DFT results

Hf3GeO8 in I-42m, Hf vacancy, site 2a at 0 0 0, in the growth that favours it most / r2SCAN with HSE06 band edges (remark: further charges may be stable) / formation energy with the Fermi level at midgap 1.24 eV
Zn₂GeSiN₄ in I-4, substitutional Li impurity at the Zn site, Wyckoff 2c, x = 0, y = 0.5, z = 0.25, at equilibrium with the competing phases the host would decompose into / r2SCAN with HSE06 band edges (remark: further charges may be stable) / formation energy with the Fermi level at midgap 0.88 eV
chalcopyrite GaAlAs₂ in I-42d, antisite As on the Al sublattice, in the growth limit that most favours this defect / r2SCAN with HSE06 band edges (remark: further charges may be stable) / formation energy with the Fermi level at midgap 1.46 eV
BaMg2Sb2 in P-3m1, interstitial H, in the growth that favours it most / r2SCAN+rVV10 with HSE06 band edges / formation energy with the Fermi level at midgap 1.28 eV
GeSi₃ in P-4m2, substitutional P impurity at the Ge site, in the growth limit that most favours this defect / r2SCAN with HSE06 band edges (remark: further charges may be stable) / formation energy with the Fermi level at midgap 0.26 eV